First-principles data

| crystal | system | method | remark | specific resistance added to the clean boundary's [fΩ m²] | specific resistance [fΩ m²] | mean electron reflection probability [%] | Landauer conductance per area [×10¹⁵ S/m²] |
|---|---|---|---|---|---|---|---|
| bcc W Σ13(510)[001] symmetric tilt GB with N solute | interstitial impurity, 3.91 impurity atoms per nm² | PBEsol + Landauer transport | the same calculation in r2SCAN missed its lab check on pure metals' clean boundaries; the solute changed the boundary's structure; may not be converged | 0.574 | 1.33 | 56.0 | 0.4215 |